First-principles data

We ran r²SCAN on an H atom (of a hydroxyl; nearest O at 0.987 and 1.89 Å; its O has Zn at 2.06 Å (which has 4 O), Zn at 2.09 Å (4 O), In at 2.27 Å (4 O)) at an O vacancy holding two H (charge +2; as one H on metal and a hydroxyl; the missing O was bonded to 2 In, 1 Ga and 1 Zn; nearest metals In at 2.2 Å, Zn at 2.2 Å, In at 2.3 Å, Ga at 2.3 Å and In at 3.4 Å) in amorphous In-Ga-Zn oxide (In:Ga:Zn = 5:1:3) (remark: such values missed their lab check, which had only other elements; a learned potential made the glass) and found that its ²H quadrupole coupling constant C_Q is 0.234 MHz and its electric field gradient asymmetry parameter is 0.02. When an H atom (neighbours Ga at 1.54 Å (which has 4 O), In at 2.12 Å (4 O); nearest O at 2.13 and 2.60 Å) at an O vacancy with two H 3.5 and 4.1 Å away (charge 0; as two H on metals; the missing O was bonded to 1 In and 2 Ga; the metals nearest to the vacant site are Ga at 2.0 Å, In at 2.0 Å, Ga at 2.3 Å, In at 3.0 Å and In at 3.5 Å) in amorphous indium-gallium oxide (1:2 In:Ga) is calculated with r²SCAN (remark: such values missed their lab check, which had only other elements; a learned potential made the glass), the ²H quadrupole coupling constant C_Q is 0.084 MHz and the electric field gradient asymmetry parameter is 0.18. When an H atom (of a hydroxyl; nearest O at 0.971 and 2.13 Å; its O has Zn at 2.06 Å (which has 4 O), Zn at 2.31 Å (5 O), In at 2.42 Å (6 O)) at an O vacancy holding two H (charge +2; as one H on metal and a hydroxyl; the missing O was bonded to 4 Zn; nearest metals Zn at 1.9 Å, Zn at 1.9 Å, Zn at 2.0 Å, Zn at 2.0 Å and Ga at 3.6 Å) in amorphous 5:1:6 indium-gallium-zinc oxide is calculated with LAK on r2SCAN geometries (remark: such values missed their lab check, which had only other elements; a learned potential made the glass), the ²H quadrupole coupling constant C_Q is 0.283 MHz and the electric field gradient asymmetry parameter is 0.03. When an H atom (of a hydroxyl; nearest O at 1.008 and 1.69 Å; its O has Ga at 1.92 Å (which has 5 O), Zn at 2.00 Å (4 O), In at 2.35 Å (6 O)) at interstitial H (charge +1; as a hydroxyl; nearest metals Zn at 2.4 Å, Ga at 2.4 Å, Zn at 2.6 Å, In at 2.7 Å and Ga at 2.8 Å) in amorphous 1:1:4 indium-gallium-zinc oxide is calculated with HSE06 on r2SCAN geometries (remark: such values missed their lab check, which had only other elements; a learned potential made the glass; includes a lasting rearrangement of the glass), the ²H quadrupole coupling constant C_Q is 0.179 MHz and the electric field gradient asymmetry parameter is 0.09. We ran HSE06 on r2SCAN geometries on an H atom (neighbours In at 1.82 Å (which has 4 O), Zn at 1.93 Å (3 O), Zn at 2.22 Å (4 O); nearest O at 2.58 and 2.73 Å) at an O vacancy holding two H (charge 0; as two H on metals; the missing O was bonded to 1 In and 3 Zn; nearest metals In at 2.0 Å, Zn at 2.1 Å, Zn at 2.1 Å, Zn at 2.3 Å and In at 3.3 Å) in amorphous In-Zn oxide (In:Zn = 1:3) (remark: such values missed their lab check, which had only other elements; a learned potential made the glass) and found that its ²H quadrupole coupling constant C_Q is 0.047 MHz and its electric field gradient asymmetry parameter is 0.57. We ran HSE06 on r2SCAN geometries on an H atom (neighbours Ga at 1.56 Å (which has 3 O); nearest O at 2.53 and 2.67 Å) at an O vacancy with one H 2.7 Å away (charge -1; as H on metal; the missing O was bonded to 1 Ga and 2 Zn; the metals nearest to the vacant site are Ga at 1.4 Å, Zn at 1.8 Å, Ga at 2.9 Å, Zn at 3.4 Å and Ga at 3.7 Å) in low-density a-InGaZnO4 (ρ = 5.53 g/cm³) (remark: such values missed their lab check, which had only other elements; a learned potential made the glass; metals trap two of the electrons, and in HSE06 such forms are almost never as stable as charge +1) and found that its ²H quadrupole coupling constant C_Q is 0.075 MHz and its electric field gradient asymmetry parameter is 0.13. We ran HSE06 on r2SCAN geometries on an H atom (neighbours In at 1.87 Å (which has 5 O), In at 2.08 Å (3 O), In at 2.38 Å (5 O); nearest O at 2.48 and 2.66 Å) at an O vacancy holding one H (charge -1; as H on metal; the missing O was bonded to 3 In; nearest metals In at 1.7 Å, In at 1.9 Å, In at 2.2 Å, In at 3.3 Å and In at 3.7 Å) in In2O3 with an amorphous structure (remark: such values missed their lab check, which had only other elements; a learned potential made the glass; the structure isn't a minimum in HSE06; it may ionize in a larger cell; metals trap two of the electrons, and in HSE06 such forms are almost never as stable as charge +1) and found that its ²H quadrupole coupling constant C_Q is 0.040 MHz and its electric field gradient asymmetry parameter is 0.49. When an H atom (neighbours Zn at 1.62 Å (which has 3 O), In at 2.07 Å (6 O); nearest O at 2.42 and 2.54 Å) at an O vacancy holding two H (charge 0; as two H on metals; the missing O was bonded to 1 In and 2 Zn; nearest metals Zn at 2.0 Å, In at 2.0 Å, Zn at 2.3 Å, In at 3.2 Å and Ga at 3.5 Å) in amorphous 3:1:2 indium-gallium-zinc oxide is calculated with r²SCAN (remark: such values missed their lab check, which had only other elements; a learned potential made the glass), the ²H quadrupole coupling constant C_Q is 0.054 MHz and the electric field gradient asymmetry parameter is 0.46. When an H atom (of a hydroxyl; nearest O at 0.986 and 1.83 Å; its O has In at 2.21 Å (which has 6 O), In at 2.23 Å (5 O)) at an O vacancy holding two H (charge +2; as one H on metal and a hydroxyl; the missing O was bonded to 4 In; nearest metals In at 1.9 Å, In at 2.0 Å, In at 2.4 Å, In at 2.6 Å and In at 3.3 Å) in amorphous indium-zinc oxide (2:1 In:Zn) is calculated with HSE06 on r2SCAN geometries (remark: such values missed their lab check, which had only other elements; a learned potential made the glass; includes a lasting rearrangement of the glass), the ²H quadrupole coupling constant C_Q is 0.232 MHz and the electric field gradient asymmetry parameter is 0.09. We ran r²SCAN on an H atom (of a hydroxyl; nearest O at 0.968 and 2.27 Å; its O has Ga at 1.93 Å (which has 5 O), Ga at 2.11 Å (4 O)) at interstitial H (charge -1; as a hydroxyl; nearest metals Ga at 2.4 Å, Ga at 2.6 Å, Zn at 2.7 Å, Ga at 3.0 Å and Ga at 3.2 Å) in amorphous gallium-zinc oxide (5:1 Ga:Zn) (remark: such values missed their lab check, which had only other elements; a learned potential made the glass; metals trap two of the electrons; includes a lasting rearrangement of the glass) and found that its ²H quadrupole coupling constant C_Q is 0.291 MHz and its electric field gradient asymmetry parameter is 0.09. We ran LAK on r2SCAN geometries on an H atom (of a hydroxyl; nearest O at 0.997 and 1.74 Å; its O has Ga at 1.87 Å (which has 4 O), Ga at 1.94 Å (5 O)) at an O vacancy holding two H (charge +2; as one H on metal and a hydroxyl; the missing O was bonded to 3 Ga; nearest metals Ga at 1.9 Å, Ga at 2.0 Å, Ga at 2.4 Å, In at 3.3 Å and Ga at 3.3 Å) in amorphous indium-gallium oxide (1:1 In:Ga) (remark: such values missed their lab check, which had only other elements; a learned potential made the glass) and found that its ²H quadrupole coupling constant C_Q is 0.197 MHz and its electric field gradient asymmetry parameter is 0.09. We ran LAK on r2SCAN geometries on an H atom (neighbours Ga at 1.71 Å (which has 4 O), Ga at 1.74 Å (4 O); nearest O at 2.27 and 2.34 Å) at an O vacancy with one H 2.9 Å away (charge -1; as H on metal; the missing O was bonded to 4 Ga; the metals nearest to the vacant site are Ga at 1.4 Å, Ga at 1.5 Å, Ga at 2.4 Å, Ga at 3.5 Å and Ga at 3.8 Å) in amorphous indium-gallium oxide (1:5 In:Ga) (remark: such values missed their lab check, which had only other elements; a learned potential made the glass; metals trap two of the electrons, and in HSE06 such forms are almost never as stable as charge +1) and found that its ²H quadrupole coupling constant C_Q is 0.048 MHz and its electric field gradient asymmetry parameter is 0.88. When an H atom (neighbours In at 1.75 Å (which has 5 O); nearest O at 2.72 and 2.82 Å) at an O vacancy holding one H (charge -1; as H on metal; the missing O was bonded to 4 In; nearest metals In at 2.0 Å, In at 2.5 Å, In at 2.5 Å, Ga at 2.7 Å and In at 3.2 Å) in amorphous 10:1:1 indium-gallium-zinc oxide is calculated with HSE06 on r2SCAN geometries (remark: such values missed their lab check, which had only other elements; a learned potential made the glass; it may ionize in a larger cell; metals trap two of the electrons, and in HSE06 such forms are almost never as stable as charge +1; includes a lasting rearrangement of the glass), the ²H quadrupole coupling constant C_Q is 0.058 MHz and the electric field gradient asymmetry parameter is 0.03. We ran HSE06 on r2SCAN geometries on an H atom (neighbours Zn at 1.65 Å (which has 3 O), Zn at 1.69 Å (3 O); nearest O at 2.43 and 2.76 Å) at an O vacancy holding one H (charge -1; as H on metal; the missing O was bonded to 2 In and 2 Zn; nearest metals In at 2.0 Å, Zn at 2.0 Å, In at 2.1 Å, Zn at 2.3 Å and Ga at 3.4 Å) in amorphous 2:1:2 indium-gallium-zinc oxide (remark: such values missed their lab check, which had only other elements; a learned potential made the glass; it may ionize in a larger cell; metals trap two of the electrons, and in HSE06 such forms are almost never as stable as charge +1) and found that its ²H quadrupole coupling constant C_Q is 0.075 MHz and its electric field gradient asymmetry parameter is 0.24. When an H atom (neighbours Ga at 1.66 Å (which has 3 O), Ga at 1.83 Å (4 O); nearest O at 2.77 and 2.79 Å) at an O vacancy holding one H (charge +1; as H on metal; the missing O was bonded to 3 Ga; nearest metals Ga at 1.8 Å, Ga at 1.9 Å, Ga at 2.9 Å, Ga at 3.5 Å and Zn at 3.5 Å) in amorphous gallium-zinc oxide (2:1 Ga:Zn) is calculated with LAK on r2SCAN geometries (remark: such values missed their lab check, which had only other elements; a learned potential made the glass), the ²H quadrupole coupling constant C_Q is 0.071 MHz and the electric field gradient asymmetry parameter is 0.32. We ran r²SCAN on an H atom (of a hydroxyl; nearest O at 0.969 and 2.38 Å; its O has Zn at 1.97 Å (which has 4 O), Zn at 2.02 Å (4 O), Zn at 2.14 Å (4 O)) at interstitial H (charge -1; as a hydroxyl; nearest metals Zn at 2.5 Å, Zn at 2.6 Å, Zn at 2.7 Å, Zn at 2.8 Å and Zn at 2.9 Å) in amorphous In-Zn oxide (In:Zn = 1:2) (remark: such values missed their lab check, which had only other elements; a learned potential made the glass; it may ionize in a larger cell; metals trap two of the electrons, and in HSE06 such forms are almost never as stable as charge +1; includes a lasting rearrangement of the glass) and found that its ²H quadrupole coupling constant C_Q is 0.289 MHz and its electric field gradient asymmetry parameter is 0.04.